DFT results

Q: What does DFT (PBEsol) give for a neutral Se-on-Si antisite in Y8Si3Te3Se [R-3m] (30-atom cell, from the pure elements)?
A: The formation energy E_f is -2.22 eV.

Task: estimate the DFT (PBEsol) result for a neutral Hf-site vacancy in HfNbCSn [P3̄m1] (32-atom simulation cell, with respect to the elemental phases) (remark: doubtful).
Answer: formation energy E_f 4.26 eV

Task: estimate the DFT (PBEsol) result for a neutral La-site vacancy in Ti₂LaKO₆ [Imm2] (40-atom simulation cell, with respect to the elemental phases).
Answer: formation energy E_f 11.50 eV

Q: What does hybrid DFT (HSE06) give for a neutral Ag-on-Cr antisite in CrAg7 [Fm-3m] (32-atom cell, Cr-rich) (remark: doubtful: it includes the strain energy of another functional's geometry)?
A: The formation energy E_f is -0.35 eV.

Task: estimate the OFR2 result for a neutral Pd-site vacancy (site 1 of 2) in Pd₃WTi₂Ge₃ [Amm2] (36-atom simulation cell, with respect to the elemental phases) (remark: doubtful: it includes the strain energy of another functional's geometry).
Answer: formation energy E_f 1.31 eV

Task: estimate the DFT (LDA) result for a neutral Ga-site vacancy in GaPd₂Mg [Fm3̄m] (32-atom simulation cell, with respect to the elemental phases) (remark: doubtful: it includes the strain energy of another functional's geometry).
Answer: formation energy E_f 2.42 eV

Task: estimate the DFT (r2SCAN) result for a neutral O-site vacancy (next to 2 Ga and 1 Ta) in TaGaO₄ [I4₁md] (48-atom simulation cell, with respect to the elemental phases) (remark: doubtful: the cell isn't fully relaxed).
Answer: formation energy E_f 5.45 eV

Q: What does OFR2 give for a neutral B-site vacancy (next to 2 N) in B₃NPAs [Cm] (24-atom simulation cell, with respect to the elemental phases) (remark: doubtful: it includes the strain energy of another functional's geometry)?
A: The formation energy E_f is 1.88 eV.

Q: What does optPBE-vdW give for a neutral Cu vacancy in RuCo2CuAl4 [R-3m] (32-atom cell, from the pure elements)?
A: The formation energy E_f is 0.20 eV.

Task: estimate the DFT (r2SCAN) result for a neutral La-site vacancy (site 2 of 2) in ScLa₃O₆ [Amm2] (30-atom simulation cell, with respect to the elemental phases).
Answer: formation energy E_f 13.64 eV

Task: estimate the PET-OMat-S (machine-learned potential) result for a neutral Cd-site vacancy in SnAl₂CdO₆ [R3] (40-atom simulation cell, with respect to the elemental phases).
Answer: formation energy E_f 4.87 eV

Task: estimate the PET-MAD-S 1.6 (machine-learned potential) result for a neutral Sn-on-Se antisite (next to 6 Pb) in SnPb₃Se₂Te₂ [R3m] (32-atom simulation cell, with respect to the elemental phases).
Answer: formation energy E_f 2.30 eV

Task: estimate the DFT (PBEsol) result for a neutral Ba-site vacancy in CuPdBa₂P₂ [P6̄m2] (24-atom simulation cell, with respect to the elemental phases).
Answer: formation energy E_f 3.99 eV

Q: What does DFT (LDA) give for a neutral Si-site vacancy (site 2 of 7) in GeSi₅ [C222] (Si-rich limit, 48-atom supercell) (remark: doubtful: it includes the strain energy of another functional's geometry)?
A: The formation energy E_f is 3.46 eV.

Q: What does PET-OMat-S (machine-learned potential) give for a neutral Si-on-Ir antisite in IrSrSi [P4/nmm] (24-atom simulation cell, with respect to the elemental phases)?
A: The formation energy E_f is 2.23 eV.

Q: What does r2SCAN+D3(BJ) give for a neutral S-site vacancy (site 1 of 5) in ordered HfS₁.₂₅Se₀.₇₅ [P3m1] (36-atom simulation cell, with respect to the elemental phases)?
A: The formation energy E_f is 4.70 eV.

Q: What does hybrid DFT (HSE06) give for a neutral Nb-on-Zr antisite in ZrTiNbN3 [C2/c] (36-atom cell, from the pure elements) (remark: doubtful: it includes the strain energy of another functional's geometry)?
A: The formation energy E_f is 1.40 eV.

Q: What does hybrid DFT (HSE06) give for the neutral Cu self-interstitial in CuAg₇ [I4/mmm] (Ag-rich limit, 32-atom supercell) (remark: doubtful: it includes the strain energy of another functional's geometry)?
A: The formation energy E_f is 1.88 eV.

Q: What does hybrid DFT (HSE06) give for a neutral Cu-on-Ag antisite in Cu₂AgNi [I4/mmm] (32-atom simulation cell, with respect to the elemental phases) (remark: doubtful: it includes the strain energy of another functional's geometry)?
A: The formation energy E_f is -0.42 eV.

Q: What does WC give for the neutral Mg self-interstitial in In₃VMg₂S₈ [R3̄m] (28-atom simulation cell, with respect to the elemental phases) (remark: doubtful: it includes the strain energy of another functional's geometry)?
A: The formation energy E_f is -1.36 eV.

Task: estimate the hybrid DFT (HSE06) result for a neutral Sc-on-Zn antisite in Al₂ZnPdSc₄ [R3̄m] (32-atom simulation cell, with respect to the elemental phases) (remark: doubtful: it includes the strain energy of another functional's geometry).
Answer: formation energy E_f 1.27 eV

Q: What does optB88-vdW give for a neutral Te-on-Hg antisite (4-fold site) in Hg₂TeBr₃ [P2₁/c] (24-atom simulation cell, with respect to the elemental phases)?
A: The formation energy E_f is 1.19 eV.

Task: estimate the DFT (r2SCAN) result for a neutral Y-on-Mg antisite in TlHgYMg [F4̄3m] (32-atom simulation cell, with respect to the elemental phases).
Answer: formation energy E_f -0.17 eV

Q: What does BEEF-vdW give for a neutral interstitial B atom in Hf₃C₂Si [P6₃/mmc] (36-atom simulation cell, with respect to the elemental phases) (remark: doubtful: it includes the strain energy of another functional's geometry)?
A: The formation energy E_f is -0.25 eV.

Task: estimate the PET-OMat-S (machine-learned potential) result for the neutral Ni self-interstitial in Cu₄NiCa [P6̄m2] (36-atom simulation cell, with respect to the elemental phases).
Answer: formation energy E_f 1.51 eV

Task: estimate the DFT (PBEsol) result for a neutral Pt-on-Y antisite in YRhPt [Imma] (36-atom cell, from the pure elements) (remark: doubtful: it relaxed to a cell whose proportions differ from the given one's by over 8%).
Answer: formation energy E_f 1.68 eV

Task: estimate the DFT (r2SCAN) result for the neutral Sn self-interstitial in SnCd₃Pb₄Se₈ [Pm] (32-atom simulation cell, with respect to the elemental phases) (remark: doubtful: a label or description may not fit the structure that was computed).
Answer: formation energy E_f 2.18 eV

Q: What does PET-OMat-S (machine-learned potential) give for a neutral Ni-site vacancy (site 5 of 7) in Ni₁₄PdCo [Amm2] (48-atom simulation cell, with respect to the elemental phases)?
A: The formation energy E_f is 1.31 eV.

Q: What does DFT (r2SCAN) give for a neutral Cu-on-Pt antisite (next to 2 Cu and 10 Pt) in L13 CuPt₃ (Pt-rich limit, 32-atom supercell)?
A: The formation energy E_f is 0.62 eV.

Task: estimate the DFT (PBEsol) result for a neutral Cu-site vacancy in GaCuCl₂I₂ [P1] (36-atom simulation cell, with respect to the elemental phases).
Answer: formation energy E_f 0.55 eV

Q: What does optB88-vdW give for a neutral C interstitial in SrZnBi2 [I4/mmm] (32-atom cell, from the pure elements) (remark: doubtful: it includes the strain energy of another functional's geometry)?
A: The formation energy E_f is 4.16 eV.

Q: What does PET-OMAD-S (machine-learned potential) give for a neutral Te-site vacancy (site 1 of 2) in La₄AsTe₃ [R3̄m] (32-atom simulation cell, with respect to the elemental phases)?
A: The formation energy E_f is 2.86 eV.